Computed values

- Ti₆C₃S₂ in C2/m: r2SCAN density of states N(E) averaged over approximately E_F ± 0.4 eV 0.494 states/eV per atom
- Ba₂PdZn₄Ge₃ in C222: TM density of states N(E) averaged over approximately E_F ± 0.4 eV 0.282 states/eV per atom